Computed values

| compound | symmetry | method | net spin moment [μB/atom] |
|---|---|---|---|
| Hf2PS2 | No. 166 | r2SCAN+rVV10 | 0.00 |